Simulation summary

Formula  Functional  Energy relative to the starting structure [eV]
HfO2: the (−111) surface of monoclinic HfO2 with 3 F, 1 O and 2 H added, structure 58b3e0  r2SCAN  -1.15
SiC: 4H-SiC with 3 C, 1 P and 1 H added, and 1 Si removed, in charge state +1, structure 9a3e96  Ours   (PBEsol)  -0.22